DFT results

[DFT (r2SCAN)] Sr-Rh-Sn compound SrRhSn₅ in P4/mmm, tetragonal: nearest neighbours (Rh–Sn) = 2.80 Å, nearest neighbours (Sr–Sn) = 3.35 Å
[r2SCAN+rVV10] Rb3Sb2I6Cl3 in P-3m1: nearest neighbours (Sb–Cl) = 2.85 Å, nearest neighbours (Sb–I) = 2.85 Å, nearest neighbours (Rb–Cl) = 3.60 Å, nearest neighbours (Rb–I) = 3.94 Å